First-principles data

- Au2TiAl in Fm-3m: PBEsol frequency shift per unit pressure of the highest Gamma-point phonon 3.73 cm⁻¹ per GPa, mode Grüneisen parameter of the highest-frequency zone-center phonon 2.61, pressure-induced shift rate of the highest-frequency Raman peak 1.51 cm⁻¹ per GPa, minimum Grüneisen parameter of zone-center modes above 50 cm⁻¹ 2.61, bulk modulus under hydrostatic pressure 157 GPa, ω_max(Γ) without LO-TO splitting 224 cm^-1
- rhombohedral CuYSe2 in R3m: r²SCAN frequency shift per unit pressure of the highest Gamma-point phonon 5.16 cm⁻¹ per GPa, mode Grüneisen parameter of the highest-frequency zone-center phonon 1.42, pressure-induced shift rate of the highest-frequency Raman peak 5.16 cm⁻¹ per GPa, minimum Grüneisen parameter of zone-center modes above 50 cm⁻¹ 1.02, bulk modulus under hydrostatic pressure 65 GPa, ω_max(Γ) without LO-TO splitting 235 cm^-1